{"compound": "CrHf2N4", "space_group": "#194", "system": "neutral N-site vacancy (V_N), N-rich", "method": "r2SCAN", "formation enthalpy [eV]": 0.68}
{"compound": "Ba2HfTaO6", "space_group": "P63/mmc", "system": "neutral O vacancy, O-rich", "method": "r2SCAN", "formation enthalpy [eV]": 6.33}
{"compound": "ScNbC2", "space_group": "#166", "system": "neutral C-site vacancy (V_C), C-rich", "method": "r2SCAN", "formation enthalpy [eV]": 0.31}
{"compound": "Tl8Ru8O27", "space_group": "C2", "system": "neutral O vacancy, O-rich", "method": "r2SCAN+U", "formation enthalpy [eV]": 1.94}
{"compound": "Li5Ag15Po3", "space_group": "#147", "system": "neutral Li-site vacancy (V_Li), Li-rich", "method": "r2SCAN", "formation enthalpy [eV]": 1.47}
{"compound": "Ca6Cd2As2S5", "space_group": "#166", "system": "neutral S-site vacancy (V_S), S-rich", "method": "r2SCAN", "formation enthalpy [eV]": 5.31}
{"compound": "Na7Cu2Ag2TlAs4", "space_group": "Cm", "system": "neutral Ag vacancy, Ag-rich", "method": "r2SCAN+rVV10", "formation enthalpy [eV]": 0.87}
{"compound": "Ca2Hg2N", "space_group": "#166", "system": "neutral N-site vacancy (V_N), N-rich", "method": "r2SCAN+rVV10", "formation enthalpy [eV]": 2.65}
{"compound": "Cd3I5", "space_group": "#164", "system": "neutral Cd-site vacancy (V_Cd), Cd-rich", "method": "r2SCAN+rVV10", "formation enthalpy [eV]": 0.83}
{"compound": "Al3MoO6", "space_group": "#146", "system": "neutral Mo-site vacancy (V_Mo), Mo-rich", "method": "r2SCAN+U", "formation enthalpy [eV]": 3.56}
{"compound": "CaGd3N4", "space_group": "#221", "system": "neutral N-site vacancy (V_N), N-rich", "method": "r2SCAN", "formation enthalpy [eV]": -0.31}
{"compound": "Fe2VAl", "space_group": "#216", "system": "neutral Al-site vacancy (v_Al), Al-rich", "method": "r2SCAN", "formation enthalpy [eV]": -0.01}
{"compound": "CuSc3O6", "space_group": "#146", "system": "neutral O-site vacancy (V_O), O-rich", "method": "r2SCAN", "formation enthalpy [eV]": 2.26}
{"compound": "Ba4CuAsS3", "space_group": "#194", "system": "neutral As-site vacancy (V_As), As-rich", "method": "r2SCAN", "formation enthalpy [eV]": 3.95}
{"compound": "Hf3TaNi4InSn3", "space_group": "#115", "system": "neutral Ni-site vacancy (V_Ni), Ni-rich", "method": "r2SCAN", "formation enthalpy [eV]": 2.29}
{"compound": "sodium dimolybdate", "space_group": "#64", "system": "neutral O-site vacancy (V_O), O-rich", "method": "r2SCAN", "formation enthalpy [eV]": 4.03}